{"compound": "a-Co62B22Zr16", "method": "DFT (r2SCAN)", "remark": "a learned potential made the glass", "harmonic heat capacity (500 K) [J/(g K)]": 0.439, "harmonic heat capacity (600 K) [J/(g K)]": 0.447}
{"compound": "a-Co72Hf15Al7Cr6", "method": "DFT (r2SCAN)", "remark": "a learned potential made the glass", "harmonic heat capacity (500 K) [J/(g K)]": 0.326, "harmonic heat capacity (600 K) [J/(g K)]": 0.329}
{"compound": "melt-quenched amorphous 67.5HfO2–20.5Ta2O5–12BaO (mol%)", "method": "r2SCAN+rVV10", "remark": "a learned potential made the glass", "harmonic heat capacity (100 K) [J/(g K)]": 0.123, "harmonic heat capacity (150 K) [J/(g K)]": 0.178, "harmonic heat capacity (200 K) [J/(g K)]": 0.221, "harmonic heat capacity (250 K) [J/(g K)]": 0.254, "harmonic heat capacity (300 K) [J/(g K)]": 0.278, "harmonic heat capacity (400 K) [J/(g K)]": 0.309}
{"compound": "amorphous Zn40Sn23Al21In16 oxide", "method": "r2SCAN+rVV10", "remark": "a learned potential made the glass", "harmonic heat capacity (100 K) [J/(g K)]": 0.192, "harmonic heat capacity (150 K) [J/(g K)]": 0.285, "harmonic heat capacity (200 K) [J/(g K)]": 0.358, "harmonic heat capacity (250 K) [J/(g K)]": 0.414, "harmonic heat capacity (300 K) [J/(g K)]": 0.454, "harmonic heat capacity (400 K) [J/(g K)]": 0.506}
{"compound": "melt-quenched amorphous Al0.7Zr0.24Si0.06O0.66N0.66", "method": "r2SCAN+rVV10", "remark": "a learned potential made the glass", "harmonic heat capacity (500 K) [J/(g K)]": 0.781, "harmonic heat capacity (600 K) [J/(g K)]": 0.821}
{"compound": "melt-quenched amorphous Ta75N25", "method": "DFT (r2SCAN)", "remark": "a learned potential made the glass; some cells are partly ordered", "harmonic heat capacity (100 K) [J/(g K)]": 0.101, "harmonic heat capacity (150 K) [J/(g K)]": 0.125, "harmonic heat capacity (200 K) [J/(g K)]": 0.140, "harmonic heat capacity (250 K) [J/(g K)]": 0.149, "harmonic heat capacity (300 K) [J/(g K)]": 0.156, "harmonic heat capacity (400 K) [J/(g K)]": 0.165}
{"compound": "amorphous Mg39Al35Si26 oxide", "method": "r2SCAN+rVV10", "remark": "a learned potential made the glass", "harmonic heat capacity (100 K) [J/(g K)]": 0.258, "harmonic heat capacity (150 K) [J/(g K)]": 0.437, "harmonic heat capacity (200 K) [J/(g K)]": 0.589, "harmonic heat capacity (250 K) [J/(g K)]": 0.711, "harmonic heat capacity (300 K) [J/(g K)]": 0.808, "harmonic heat capacity (400 K) [J/(g K)]": 0.943}
{"compound": "melt-quenched amorphous Li20Nb20O60", "method": "r2SCAN+rVV10", "remark": "a learned potential made the glass", "harmonic heat capacity (500 K) [J/(g K)]": 0.744, "harmonic heat capacity (600 K) [J/(g K)]": 0.771}
{"compound": "melt-quenched amorphous 46.2TiO2–20Nb2O5–18.5Ta2O5–15.4Bi2O3 (mol%)", "method": "r2SCAN+rVV10", "remark": "a learned potential made the glass", "harmonic heat capacity (100 K) [J/(g K)]": 0.163, "harmonic heat capacity (150 K) [J/(g K)]": 0.239, "harmonic heat capacity (200 K) [J/(g K)]": 0.297, "harmonic heat capacity (250 K) [J/(g K)]": 0.341, "harmonic heat capacity (300 K) [J/(g K)]": 0.373, "harmonic heat capacity (400 K) [J/(g K)]": 0.416}
{"compound": "melt-quenched amorphous 73.7HfO2–21.1ZrO2–5.3Al2O3 (mol%)", "method": "r2SCAN+rVV10", "remark": "a learned potential made the glass", "harmonic heat capacity (500 K) [J/(g K)]": 0.368, "harmonic heat capacity (600 K) [J/(g K)]": 0.381}
{"compound": "amorphous Ta62Zr27Si6Ba5 oxide", "method": "r2SCAN+rVV10", "remark": "a learned potential made the glass", "harmonic heat capacity (500 K) [J/(g K)]": 0.393, "harmonic heat capacity (600 K) [J/(g K)]": 0.408}
{"compound": "melt-quenched amorphous 72.6SiO2–24.2Al2O3–3.2B2O3 (mol%)", "method": "r2SCAN+rVV10", "remark": "a learned potential made the glass", "harmonic heat capacity (500 K) [J/(g K)]": 0.995, "harmonic heat capacity (600 K) [J/(g K)]": 1.06}
{"compound": "melt-quenched amorphous 84.4TiO2–15.6Bi2O3 (mol%)", "method": "r2SCAN+rVV10", "remark": "a learned potential made the glass", "harmonic heat capacity (500 K) [J/(g K)]": 0.524, "harmonic heat capacity (600 K) [J/(g K)]": 0.542}
{"compound": "amorphous Si69B31 oxynitride with 45% N", "method": "r2SCAN+rVV10", "remark": "a learned potential made the glass", "harmonic heat capacity (500 K) [J/(g K)]": 1.03, "harmonic heat capacity (600 K) [J/(g K)]": 1.11}
{"compound": "amorphous Sn45Zn21Ga20Zr14 oxide", "method": "r2SCAN+rVV10", "remark": "a learned potential made the glass", "harmonic heat capacity (500 K) [J/(g K)]": 0.497, "harmonic heat capacity (600 K) [J/(g K)]": 0.513}
{"compound": "amorphous C65B26N9 at 2.382 g/cm³", "method": "r2SCAN+rVV10", "remark": "a learned potential made the glass", "harmonic heat capacity (500 K) [J/(g K)]": 1.35, "harmonic heat capacity (600 K) [J/(g K)]": 1.51}
{"compound": "melt-quenched amorphous Hf0.46Al0.26La0.15Zr0.13O1.013N0.522", "method": "r2SCAN+rVV10", "remark": "a learned potential made the glass", "harmonic heat capacity (100 K) [J/(g K)]": 0.135, "harmonic heat capacity (150 K) [J/(g K)]": 0.200, "harmonic heat capacity (200 K) [J/(g K)]": 0.253, "harmonic heat capacity (250 K) [J/(g K)]": 0.293, "harmonic heat capacity (300 K) [J/(g K)]": 0.323, "harmonic heat capacity (400 K) [J/(g K)]": 0.362}
{"compound": "melt-quenched amorphous Si59H29C12 (mass density 2.250 g cm⁻³)", "method": "r2SCAN+rVV10", "remark": "a learned potential made the glass; the alloy has partly unmixed", "harmonic heat capacity (100 K) [J/(g K)]": 0.316, "harmonic heat capacity (150 K) [J/(g K)]": 0.491, "harmonic heat capacity (200 K) [J/(g K)]": 0.632, "harmonic heat capacity (250 K) [J/(g K)]": 0.740, "harmonic heat capacity (300 K) [J/(g K)]": 0.824, "harmonic heat capacity (400 K) [J/(g K)]": 0.942}
{"compound": "melt-quenched amorphous Hf0.6Al0.25Sc0.15O0.72N0.72", "method": "r2SCAN+rVV10", "remark": "a learned potential made the glass", "harmonic heat capacity (500 K) [J/(g K)]": 0.377, "harmonic heat capacity (600 K) [J/(g K)]": 0.391}
{"compound": "amorphous As7S73Te20", "method": "r2SCAN+rVV10", "remark": "a learned potential made the glass", "harmonic heat capacity (100 K) [J/(g K)]": 0.273, "harmonic heat capacity (150 K) [J/(g K)]": 0.338, "harmonic heat capacity (200 K) [J/(g K)]": 0.377, "harmonic heat capacity (250 K) [J/(g K)]": 0.401, "harmonic heat capacity (300 K) [J/(g K)]": 0.417, "harmonic heat capacity (400 K) [J/(g K)]": 0.434}
{"compound": "amorphous C61H39 at 1.654 g/cm³", "method": "r2SCAN+rVV10", "remark": "a learned potential made the glass", "harmonic heat capacity (500 K) [J/(g K)]": 1.67, "harmonic heat capacity (600 K) [J/(g K)]": 1.91}
{"compound": "amorphous Si61Al27B12 oxynitride with 14% N", "method": "r2SCAN+rVV10", "remark": "a learned potential made the glass", "harmonic heat capacity (100 K) [J/(g K)]": 0.254, "harmonic heat capacity (150 K) [J/(g K)]": 0.411, "harmonic heat capacity (200 K) [J/(g K)]": 0.546, "harmonic heat capacity (250 K) [J/(g K)]": 0.660, "harmonic heat capacity (300 K) [J/(g K)]": 0.756, "harmonic heat capacity (400 K) [J/(g K)]": 0.902}
{"compound": "melt-quenched amorphous Ge30In18Te52", "method": "r2SCAN+rVV10", "remark": "a learned potential made the glass", "harmonic heat capacity (100 K) [J/(g K)]": 0.184, "harmonic heat capacity (150 K) [J/(g K)]": 0.206, "harmonic heat capacity (200 K) [J/(g K)]": 0.216, "harmonic heat capacity (250 K) [J/(g K)]": 0.220, "harmonic heat capacity (300 K) [J/(g K)]": 0.223, "harmonic heat capacity (400 K) [J/(g K)]": 0.226}
{"compound": "melt-quenched amorphous In14Sb10Te76", "method": "r2SCAN+rVV10", "remark": "a learned potential made the glass", "harmonic heat capacity (500 K) [J/(g K)]": 0.198, "harmonic heat capacity (600 K) [J/(g K)]": 0.198}
{"compound": "melt-quenched amorphous 91.3SiO2–8.7Al2O3 (mol%)", "method": "r2SCAN+rVV10", "remark": "a learned potential made the glass", "harmonic heat capacity (100 K) [J/(g K)]": 0.263, "harmonic heat capacity (150 K) [J/(g K)]": 0.416, "harmonic heat capacity (200 K) [J/(g K)]": 0.544, "harmonic heat capacity (250 K) [J/(g K)]": 0.652, "harmonic heat capacity (300 K) [J/(g K)]": 0.743, "harmonic heat capacity (400 K) [J/(g K)]": 0.882}
{"compound": "amorphous Si65Al13Y13B9 oxide", "method": "r2SCAN+rVV10", "remark": "a learned potential made the glass", "harmonic heat capacity (500 K) [J/(g K)]": 0.879, "harmonic heat capacity (600 K) [J/(g K)]": 0.934}
{"compound": "amorphous In74Ga26 oxide", "method": "r2SCAN+rVV10", "remark": "a learned potential made the glass", "harmonic heat capacity (500 K) [J/(g K)]": 0.444, "harmonic heat capacity (600 K) [J/(g K)]": 0.457}
{"compound": "melt-quenched amorphous As15Ge9Te56S20", "method": "r2SCAN+rVV10", "remark": "a learned potential made the glass", "harmonic heat capacity (100 K) [J/(g K)]": 0.190, "harmonic heat capacity (150 K) [J/(g K)]": 0.219, "harmonic heat capacity (200 K) [J/(g K)]": 0.234, "harmonic heat capacity (250 K) [J/(g K)]": 0.242, "harmonic heat capacity (300 K) [J/(g K)]": 0.247, "harmonic heat capacity (400 K) [J/(g K)]": 0.253}
{"compound": "melt-quenched amorphous 37Y2O3–63HfO2 (mol%)", "method": "r2SCAN+rVV10", "remark": "a learned potential made the glass", "harmonic heat capacity (500 K) [J/(g K)]": 0.392, "harmonic heat capacity (600 K) [J/(g K)]": 0.403}
{"compound": "amorphous Ni36Ir28Al20P16", "method": "DFT (r2SCAN)", "remark": "a learned potential made the glass", "harmonic heat capacity (100 K) [J/(g K)]": 0.156, "harmonic heat capacity (150 K) [J/(g K)]": 0.207, "harmonic heat capacity (200 K) [J/(g K)]": 0.236, "harmonic heat capacity (250 K) [J/(g K)]": 0.253, "harmonic heat capacity (300 K) [J/(g K)]": 0.264, "harmonic heat capacity (400 K) [J/(g K)]": 0.275}
{"compound": "melt-quenched amorphous 50Ta2O5–35Nb2O5–15La2O3 (mol%)", "method": "r2SCAN+rVV10", "remark": "a learned potential made the glass", "harmonic heat capacity (100 K) [J/(g K)]": 0.152, "harmonic heat capacity (150 K) [J/(g K)]": 0.221, "harmonic heat capacity (200 K) [J/(g K)]": 0.274, "harmonic heat capacity (250 K) [J/(g K)]": 0.314, "harmonic heat capacity (300 K) [J/(g K)]": 0.344, "harmonic heat capacity (400 K) [J/(g K)]": 0.384}
{"compound": "melt-quenched amorphous 67.5ZrO2–22.5Ta2O5–9.9Al2O3 (mol%)", "method": "r2SCAN+rVV10", "remark": "a learned potential made the glass", "harmonic heat capacity (500 K) [J/(g K)]": 0.467, "harmonic heat capacity (600 K) [J/(g K)]": 0.485}